Computed values

low-density amorphous structure of InGaZnO<sub>4</sub> at 4.75 grams per cubic centimetre, Ga atom (bonded to 4 O at 1.84 to 1.85 Å), defect-free, quenched sample 1 | r2SCAN (remark: such values missed their lab check; a learned potential made the glass) | ⁷¹Ga NMR quadrupolar coupling parameter C_Q: -6.3 MHz | EFG tensor asymmetry: 0.55